Calculations on Li3In(AsO4)2 in C2/m with r²SCAN shifted to the HSE06 gap yield a real part of the refractive index for E ∥ b at 589 nm of 1.77, a n (λ = 589 nm, E at 22° to c) of 1.77 and a refractive index for 589 nm light polarised at an angle of 22° to the a-axis of 1.81.

With r²SCAN+rVV10 shifted to the HSE06 gap, we obtain for H₂Se (dihydrogen selenide) in No. 57 a n_a(589 nm) of 1.91, a real part of the refractive index for E ∥ b at 589 nm of 1.98 and a refractive index n_c at 589 nm of 1.95.

With r²SCAN shifted to the HSE06 gap, we obtain for Ca₂O₁₀Si₂SnTi in No. 2 a real part of the refractive index at 589 nm with the electric field 36° off the b axis of 1.81, a refractive index for 589 nm light polarised at an angle of 15° to the a-axis of 1.84 and a n (λ = 589 nm, E at 28° to c) of 1.91.

With r²SCAN+rVV10 shifted to the HSE06 gap, we obtain for LaNp₃Rb₄S₈ in No. 166 a RI at 589 nm (polarization ⊥ c) of 2.82 and a refractive index n_c at 589 nm of 2.23.

With r²SCAN+U shifted to the HSE06 gap, we obtain for Sn2MoO6 in P321 a RI at 589 nm (polarization ⊥ c) of 2.35 and a refractive index n_c at 589 nm of 2.21.

With r²SCAN+rVV10 shifted to the HSE06 gap, we obtain for AlCrSe₃ in No. 36 a n_a(589 nm) of 3.51, a real part of the refractive index for E ∥ b at 589 nm of 3.16 and a refractive index n_c at 589 nm of 3.53.

With r²SCAN+U+rVV10 shifted to the HSE06 gap, we obtain for ClCo₂F₃ in No. 12 an index of refraction for 589 nm light polarized perpendicular to the bc-plane of 1.59, a refractive index n_c at 589 nm of 1.64 and a real part of the refractive index for E ∥ b at 589 nm of 1.65.

With r²SCAN+rVV10 shifted to the HSE06 gap, we obtain for Cl₂I₄PaRb₂ in No. 12 a n (λ = 589 nm, E at 48° to c) of 1.79, a refractive index for 589 nm light polarised at an angle of 39° to the a-axis of 1.86 and a real part of the refractive index for E ∥ b at 589 nm of 1.88.